| crystal | space group | theory | result |
|---|---|---|---|
| InHo₃N | Pm3̄m | r²SCAN | wavelength of the reflectance dip 460 nm; reflectivity at the bottom of the spectral dip 47 % |
| Y3Ga2 | P4/mbm | r²SCAN | bare plasma frequency ωpl 2.20 eV; root-mean-square Fermi velocity 2.49 ×10⁵ m/s; interconnect figure of merit ρλ 27.5 ×10⁻¹⁶ Ω m²; lowest Drude plasma frequency 1.90 eV; largest intraband plasma frequency 2.70 eV; resistivity × MFP along the best axis 19.2 ×10⁻¹⁶ Ω m² |
| Mo₃KS₃ | P6₃/m | r²SCAN+rVV10 | luminous transmittance of a 10 nm thick film 45 %; spectral width of the hyperbolic regime 0.50 eV; interband ε2 averaged over 800–2500 nm 0.27 |
| Au3Sn2Bi3 | Cmcm | r²SCAN+rVV10 | resistivity–mean free path product along the worst axis 27.5 ×10⁻¹⁶ Ω m² |
| Ni₃VSb₂P₆O₂₄ | R3 | HSE | calculated bandgap energy 1.17 eV |
| AcTl₅Se₄ | C2/m | r²SCAN+rVV10 | V/N 32.3 A^3/atom |
| Mn₂P₃O₁₀ | P1̄ | r²SCAN+U | dNN(P–O) 1.48 Å; dNN(Mn–O) 1.94 Å |
| double perovskite OsScCa₂O₆ | - | r²SCAN | Bader partial charge averaged over Ca sites 1.60 e; Bader partial charge averaged over Sc sites 2.08 e; Bader partial charge averaged over Os sites 2.34 e; Bader partial charge averaged over O sites -1.27 e |
| In₄Ni₄Y₃ | Immm | r²SCAN | N_4d(EF) of Y in states/(eV·Y atom) 0.83; N_3d(EF) of Ni in states/(eV·Ni atom) 0.48; N_5s(EF) of In in states/(eV·In atom) 0.045; N_5p(EF) of In in states/(eV·In atom) 0.46 |
| IrBa₈F₂ | C2/m | r²SCAN+rVV10 | bulk elastic modulus 12 GPa |
| PuPdRbS₃ | P2₁/m | r²SCAN+rVV10 | μ_0M_s 0.29 T; spin polarization ratio at the Fermi level 35 % |
| Rh₆RuMn | P4/mmm | r²SCAN | shear modulus 151 GPa; E 379 GPa; Poisson ratio (ν) 0.25; ρ 11.7 g cm⁻³; B 255 GPa; universal elastic anisotropy (AU) 0.43 |
| PtNiTaTi | P4mm | r²SCAN | N_3d(EF) of Ti in states/(eV·Ti atom) 0.62; N_5d(EF) of Ta in states/(eV·Ta atom) 0.45; N_3d(EF) of Ni in states/(eV·Ni atom) 0.36; N_5d(EF) of Pt in states/(eV·Pt atom) 0.21 |
| Ru₅FeSc₆ | Immm | r²SCAN | maximum integrated spin magnetization within an atomic sphere 2.78 μ_B |
| AgLaSi | P6₃/mmc | r²SCAN | Bader volume averaged over La sites 22.7 Å3; Bader volume averaged over Ag sites 22.9 Å3; Bader volume averaged over Si sites 25.4 Å3 |
| PdAgO₂ | P2/m | r²SCAN | elastic constant C11 177 GPa; elastic constant C12 79.2 GPa; elastic constant C13 111 GPa; elastic constant C22 232 GPa; elastic constant C23 104 GPa; elastic constant C33 246 GPa |